Simulation summary

compound; space group; system; functional; remark; result
ordered Hf0.25Zr0.75O2; Amm2; biaxially strained by -0.5% in the (010) plane; DFT (PBEsol); doubtful; hole effective mass (harmonic mean over directions) 1.652 m0
KLaSn2O6; I-42m; -2.25% biaxial strain in the (001) plane, other dimensions held; DFT (PBEsol); -; CBM effective mass 0.34 m0